1. cubic HgRhSr2 (space group #225), wavelength: 633, thickness: 10: PBEsol, from the optical spectrum free-carrier plasma frequency ωp 5.16 eV
2. monoclinic Ti2ZrS6 (space group #12): r2SCAN+rVV10 mass density 3.42 g/cm^3, decomposition energy ΔEd (compound minus competing phases) 14 meV per atom, cohesive energy per atom 5.40 eV per atom
3. thenardite (Na2SO4) (space group #70): r2SCAN+rVV10 ΔHf -2.0 eV per atom; vs experiment: formation enthalpy -1387.1 kJ/mol (orthorhombic, 298 K)
4. rhombohedral Pd3Ba4Si5 (space group #146): r2SCAN average volume per atom 25 Å³ per atom